When a surface Ru atom (bonded to 2 H and 9 Ru, and to O of the adsorbate; level with the adsorbate-free surface's top heavy atom) beside intact adsorbed SO2 on ruthenium (0001) bearing a complete H adlayer in the fcc positions (surface coverage 0.99 nm⁻²) is calculated with r2SCAN ΔSCF on r2SCAN+rVV10 geometries (remark: a bond of the surface opens), the core-level Ru 3d5/2 binding energy (from the Fermi level, calibrated to one measured line) is 279.98 eV, the core-level Ru 3d5/2 binding-energy shift (relative to the substrate's own line) is -0.02 eV, the initial-state part of the Ru 3d5/2 shift (relative to the substrate's own line) is 0.04 eV and the final-state (screening) part of the Ru 3d5/2 shift (relative to the substrate's own line) is -0.06 eV.